Calculated properties

- ordered YTa0.5Nb0.5O4 (C2, no. 5), N substituting for O (site 2 of 4), doped with 12.5% nitrogen: PBE a-axis lattice constant 7.061 angstrom, b lattice parameter 11.09 angstrom, lattice constant c 5.080 angstrom, average distance from the dopant site to its nearest neighbor 1.986 angstrom, relative variation of the volume per atom 1.259 %
- Ca2N (R-3m), (11-20) surface, 3.6 Å film: PBE N(E) within ~0.2 eV of E_F 0.398 states/eV per atom
- ordered PbZr0.5Hf0.25Ti0.25O3 (Amm2, no. 38): PBE (remark: doubtful: it includes the strain energy of another functional's geometry) heat of formation -2.40 eV per atom
- BaSrTiO4 (I4mm, no. 107), (100) surface plane, 9.8-Å-thick slab: HSE06 calculated band-gap energy 3.17 eV
- Ge18Si23P (Cm): SCAN (remark: doubtful) largest local magnetic moment (spin contribution) 0.004 Bohr magnetons
- InGa2As3 (Cmc21), (010) surface, 10.6 Å film: HSE06@PBE calculated band-gap energy 1.45 eV
- MgBrI (P3m1, no. 156), nanosheet, layer count 1: PBE+D3(BJ) mean NN distance 2.777 angstrom, z_max − z_min of the atomic positions 3.190 angstrom, a-axis lattice constant 3.990 angstrom
- L10 PdAu (P4/mmm): EAM (force field) bulk modulus B 177 GPa
- HfNbCN (R3m, no. 160), Zr substituting for Hf, doped with 25% zirconium: r2SCAN N(E) within ~0.4 eV of E_F 0.320 states/eV per atom
- WSe2 (P63/mmc, no. 194), neutral W vacancy defect, -3% biaxial (0001) strain, 24-atom supercell, Se-rich conditions: PET-OMat-S+D3(BJ) (machine-learned potential) defect formation enthalpy ΔH_f 2.63 eV
- hcp Sr, (10-10) surface plane, 3.6-Å-thick slab: PBEsol calculated band-gap energy 0.00 eV [observed: bulk Sr (phase not stated): band gap 0 eV (metallic, no gap)]
- ordered CuGa0.5Al0.5O2 (C2/m, no. 12), neutral Cu vacancy defect, biaxially strained by +2.4% in the (10-10) plane, supercell of 32 atoms, pure-element chemical potentials: MACE-MPA-0 (machine-learned potential) defect formation enthalpy ΔH_f 0.72 eV
- InGaPSb (P3m1), (11-20) surface, 4.3 Å film: PBE+D3(BJ) E_vac − E_VBM 5.06 eV
- ordered Sb2Se1.5Te1.5, nanosheet: LDA a-axis lattice constant 4.075 angstrom, b lattice parameter 11.29 angstrom, mean NN distance 2.759 angstrom, z_max − z_min of the atomic positions 11.78 angstrom, mean interatomic distance between tellurium and its 2 nearest neighbouring atoms 2.918 angstrom
- ordered InTe0.5Se0.5 (R3m, no. 160), nanosheet, 3 layers thick: PW91 effective mass of electrons 0.13 mₑ
- ordered Mg0.5Zn0.5H2O2, neutral O vacancy defect (2-fold site) in a sheet, 20-atom supercell, elemental reference states: LDA (remark: doubtful: it includes the strain energy of another functional's geometry) defect formation enthalpy ΔH_f 4.11 eV